Simulation summary

At the LDA level, In3Ga3S3Te2Se (P31m) shows a min. optical phonon freq. at Γ (imag. as negative) of 46.07 1/cm.

At the PBEsol level, TiTaCd2 (P4/mmm) shows a min. optical phonon freq. at Γ (imag. as negative) of 88.96 1/cm.

According to SevenNet-0+D3(BJ) (machine-learned potential), Zn5S4Te (R3m) (at 4.5 GPa) has a min. optical phonon freq. at Γ (imag. as negative) of 17.87 1/cm.

According to GFN1-xTB (tight binding), W3S8O (Cmmm) (pressurized to 8 GPa) has a min. optical phonon freq. at Γ (imag. as negative) of -479.6 1/cm.

At the HISS level, LiAgGa2S4 (I-42m) (+2.4% biaxial strain in (001), no Poisson relaxation) shows a min. optical phonon freq. at Γ (imag. as negative) of 66.02 1/cm.

At the PBEsol level, Co2In3 (P-3m1) shows a min. optical phonon freq. at Γ (imag. as negative) of 114.3 1/cm.

At the PBEsol level, Cr2MoFe (Fm-3m) (fixed V2MoFe cell) shows a min. optical phonon freq. at Γ (imag. as negative) of 166.6 1/cm.

According to r2SCAN, Au4Si (I-42m) (-4.5% [110] uniaxial strain, lateral dimensions fixed) has a min. optical phonon freq. at Γ (imag. as negative) of 33.86 1/cm.